At the r2SCAN+SOC level, HfCuSiAs(1 0 0) (P4/nmm, tetragonal) (3.6 Å film) shows an E$_{vac}$ − E$_F$ of 4.77 eV.